Calculated properties

A Ga atom (bonded to 4 O; 3.67 Å from the defect) at an O vacancy (charge +2; the missing O was bonded to 2 In and 1 Ga; nearest metals In at 2.1 Å, Ga at 2.5 Å, In at 2.6 Å, In at 3.2 Å and In at 3.3 Å) in amorphous In-Ga-O with In:Ga = 1:1 was studied in LAK on r2SCAN geometries (remark: such values missed their lab check; a learned potential made the glass; includes a lasting rearrangement of the glass), where its quadrupole coupling C_Q of ⁷¹Ga equals 8.1 MHz.
The reaction AsH2C(CH3)3(g) → AsHC(CH3)3* + H* (dissociative adsorption) at neighbouring atoms of two dimers in one row (bare Si and bare Si) on unpassivated, adsorbate-free Si(001) surface, 2×1 (2.36 nm² cell) was studied in rev-vdW-DF2//r2SCAN+rVV10 (remark: r2SCAN+rVV10 missed its lab check on barriers; the path was followed in a higher electronic state), where its activation barrier (from the adsorbed state) equals 0.29 eV, its transition-state energy (relative to the separated reactants) equals -1.02 eV and its reverse barrier equals 1.04 eV.
Within TASK on r2SCAN geometries, bulk InP (F-43m) in which 1.56% of the phosphorus sites are occupied by sulfur (impurity density 3.1×10²⁰ cm⁻³) (periodic array of neutral dopants, at the undoped r2SCAN+rVV10 lattice, no spin-orbit coupling) (remark: not checked against measurements) is found to have a dopant scattering potential for electrons (rms matrix element times cell volume, between states 0.93 Å⁻¹ apart and 0.88 eV from the band edge) of 140 eV Å³.
AlCl3 adsorbed on bare monoclinic HfO2(001) (coverage 0.95 per nm², intact) was studied in ωB97M-V//r2SCAN+rVV10 (remark: not checked against measurements; the surface is metastable, as it has a lower form; at best metastable, as a reacted form is lower in r2SCAN+rVV10), where its adsorption energy (against half a free Al2Cl6 molecule) equals -3.06 eV.
the wet-etch step in which aqueous OH⁻ breaks the Ge-Si bond of the SiGe cluster model Ge(SiH3)3-SiH3 (3 further explicit waters, etchant at 1 mol/L, direct path with no adduct) was studied in r2SCAN-D4/SMD//B3LYP-D4 (remark: this method missed its lab check; the change with temperature is unreliable; ωB97M-V's barriers for Ge and SiGe are far above those from measured etch rates), where its log10 of the Eyring rate per bond in s⁻¹ (80 °C, 1 mol/L of etchant) equals -6.8.
A gain peak (mostly the rock of CH3 bonded to N; the lower in wavenumber of 2 such) in the infrared difference spectrum (after less before, reacting groups only, field normal to the surface, 20 cm-1 line width) of the step Hf(NMe2)4 → Hf(NMe2)3* + NMe2* on pristine Ru(0001) (1.0 nm² cell) was studied in r2SCAN+rVV10 (remark: such values missed their lab check in r2SCAN+rVV10; the product may have lower forms), where its harmonic wavenumber equals 1076 cm-1.
O3 on NH-terminated TiN(111), with 1 ML NH in the next-layer N sites (coverage 1.08 per nm², intact) was studied in r2SCAN+rVV10 (remark: an idealized termination; at best metastable, as a reacted form is lower in r2SCAN+rVV10; a bond of the surface opens), where its shortest bond from adsorbate O to surface Ti equals 1.95 Å and its largest change in O-O bond length on adsorption equals 0.193 Å.
bulk SiGe (F-43m) in which 1.56% of the germanium sites are occupied by antimony (impurity density 3.7×10²⁰ cm⁻³) (ordered alloy, periodic array of neutral dopants, at the undoped r2SCAN lattice, no spin-orbit coupling) was studied in LAK on r2SCAN geometries (remark: the same calculation in HSE06 missed its lab check), where its computed change in the band gap on doping (between the host-like band edges) equals -0.012 eV.
Within DFT-r2SCAN, an In atom (bonded to 6 O at 2.11 to 2.31 Å) in amorphous In-Zn-O with In:Zn = 2:1 (defect-free, quenched sample 1) (remark: such values missed their lab check, which had only other elements; a learned potential made the glass) is found to have a quadrupole coupling C_Q of ¹¹⁵In of 234 MHz and a field-gradient asymmetry η of 0.61.
Within r2SCAN+rVV10, the etch step (*Ge)3GeCl + Cl2(g) → (*Ge)2GeCl2 + *GeCl (Cl2 breaking the Ge-Ge back bond) on Ge(111) with one Cl bonded to every outermost Ge atom (1.25 nm² cell) (remark: not checked against measurements; an adsorbed atom ends beneath the surface) is found to have a reaction energy (from the separated reactants to the product, at the best site found) of 0.16 eV.
An O atom (bonded to 4 In; 3.20 Å from the defect) at an O vacancy holding one H (charge +1; as H on metal; the missing O was bonded to 4 In; nearest metals In at 1.8 Å, In at 2.6 Å, In at 2.6 Å, In at 3.6 Å and In at 3.6 Å) in amorphous In2O3 was studied in DFT-r2SCAN (remark: such values missed their lab check; a learned potential made the glass; includes a lasting rearrangement of the glass), where its quadrupole coupling C_Q of ¹⁷O equals 1.91 MHz and its field-gradient asymmetry η equals 0.83.
Within rev-vdW-DF2//r2SCAN+rVV10, the reaction CH3* + H* → CH4(g) (recombinative desorption) at the two atoms of the upper terrace's last dimer (Ge-CH3 and Ge-H) on otherwise clean silicon (001) surface with (2×1) terraces separated by rebonded SB steps (4.73 nm² cell) (remark: r2SCAN+rVV10 missed its lab check on barriers; a higher saddle may lie on the way; a structure isn't fully relaxed; other bonds change too; the steps were kept buckled, though a level form with spins is lower in some methods; the surface rearranged as it relaxed) is found to have a reverse barrier (from the adsorbed products) of 1.53 eV.
Within r2SCAN+rVV10, the reaction Zr(NMe2)4 → C8H23N4Zr* + H* (by C-H scission; Zr(NMe2)4 = tetrakis(dimethylamido)zirconium) on bare Mo(110) (1.12 nm² cell) (remark: crowded by its periodic images) is found to have a Bader charge of the reacting Mo atom at the transition state of 0.05 e, a Bader charge of the reacting C atom at the transition state of 0.18 e and a Bader charge of the reacting H atom at the transition state of -0.18 e.
Within ωB97X-D3(BJ), gaseous AlHBr⁺ (singlet, cation of: bromohydridoaluminium) is found to have a harmonic wavenumber (mode 1 of 4 in ascending order) of 402 cm-1, a harmonic wavenumber (mode 2 of 4 in ascending order) of 405 cm-1, a harmonic wavenumber (mode 3 of 4 in ascending order) of 522 cm-1 and a harmonic wavenumber (mode 4 of 4 in ascending order) of 2109 cm-1.
An In atom (bonded to 6 O at 2.08 to 2.31 Å) in reduced-density amorphous InGaZnO4 (ρ = 4.75 g cm⁻³) (defect-free, quenched sample 7) was studied in HSE06 on r2SCAN geometries (remark: such values missed their lab check, which had only other elements; a learned potential made the glass), where its quadrupole coupling C_Q of ¹¹⁵In equals 151 MHz.
Within r2SCAN+rVV10, initially clean Al(110) after adsorption of 4.4 H atoms per nm² (0.90 nm² cell) (remark: a rebuilt layer, which a real surface needn't reach) is found to have a mean Bader charge (added H bonded to 2 Al) of -0.85 e and a mean H-Al bond length (added H bonded to 2 Al) of 1.755 Å.
Within RPBE-D3//r2SCAN+rVV10, SiMe3(NHSiMe3) adsorbed on fluorinated α-Al2O3(0001), with 15.3 bridging F per nm² (coverage 0.73 per nm², intact) (remark: not checked against measurements) is found to have an adsorption energy (negative if bound) of -0.51 eV.
Pca2₁ ZrO2 with Ge on 12.5% of the cation sites, clustered on neighbouring sites (stress-free, Zr28Ge4O64 cell) was studied in DFT-r2SCAN (remark: not checked against measurements; uncertain, as one strain is very soft), where its Hill bulk modulus equals 184 GPa and its Hill shear modulus equals 82 GPa.
A surface O atom (bonded to H and Si, and to Ir of the adsorbate; level with the adsorbate-free surface's top heavy atom) beside the adsorbed product of the step O-H* + Ir(EtCp)(cod) → O-Ir(cod)* + EtCpH (cod = 1,5-cyclooctadiene) on α-cristobalite SiO2(101) surface with 4.9 single silanol groups per nm² (coverage 0.61 per nm²) was studied in HSE06 ΔSCF on r2SCAN+rVV10 geometries (remark: its lab check passed, but had no case like this; the product may have lower forms), where its core-level O 1s binding energy (from the vacuum level of the adsorbate-free surface, calibrated to one measured line) equals 539.45 eV and its core-level O 1s binding-energy shift (relative to the substrate's own line) equals 1.50 eV.
the gas-phase reaction NCCHO → NCCO + H was studied in a collision-limit estimate on ωB97M(2)//PBE0-D3(BJ) with Lindemann falloff (remark: not checked against measurements), where its log10 of an upper bound on the rate constant in s⁻¹ (300 °C, in 100 Pa of N2) equals -20.3.
Within a collision-limit estimate on PBE0-D3(BJ), the gas-phase reaction Fe(vtms)(CO)4 → Fe(CO)4 + SiMe3(vinyl) (vtms: vinyltrimethylsilane) (remark: not checked against measurements; a ground state's spin is unsure) is found to have a log10 of an upper bound on the high-pressure rate constant in s⁻¹ (200 °C) of 8.4, a log10 of an upper bound on the high-pressure rate constant in s⁻¹ (300 °C) of 10.6 and a log10 of an upper bound on the high-pressure rate constant in s⁻¹ (400 °C) of 12.2.
gaseous NHCl2⁺ (doublet, cation of: dichloroamine) was studied in ωB97X-D3(BJ), where its Hirshfeld charge on the N atom equals 0.07 e, its Hirshfeld charge on the H atom equals 0.24 e, its Hirshfeld charge on each Cl atom equals 0.35 e, its Hirshfeld spin population on the N atom equals 0.50, its Hirshfeld spin population on the H atom equals 0.02 and its Hirshfeld spin population on each Cl atom equals 0.24.
Within ωB97M-V//r2SCAN+rVV10, (cyclopentadienyl)trimethoxohafnium adsorbed on β-Si3N4(0001) with 6.0 OH and 6.0 NH per nm² (1.50 nm² cell) (remark: not checked against measurements; the slab has a lower form) is found to have a molecular adsorption energy (negative if bound) of -1.29 eV.
The reaction Hf(NMe2)4 → C8H23HfN4* + H* (by C-H scission; Hf(NMe2)4 = tetrakis(dimethylamido)hafnium) at a full inhibitor layer of diethyl sulfide (bound by Et2S → C2H5S* + C2H5*; 2.7 per nm²) on pristine W(110) (1.48 nm² cell, gas at 10 Pa) was studied in transition-state theory on optB88-vdW//r2SCAN+rVV10 (remark: not checked against measurements; assumes that the H is carried off; the inhibitors move aside, over an unknown barrier; with estimated vibrations), where its log10 of the net rate per site in s⁻¹, ignoring competing reactions (150 °C) equals -13.5, its log10 of the net rate per site in s⁻¹, ignoring competing reactions (250 °C) equals -12.2 and its log10 of the net rate per site in s⁻¹, ignoring competing reactions (350 °C) equals -11.3.